First-principles data

1. La3Zn2Ga (space group P4/mmm), -0.75% biaxial strain in the (100) plane: rMS-RPBEl density of states within about 0.2 eV of the Fermi energy 1.069 states/eV per atom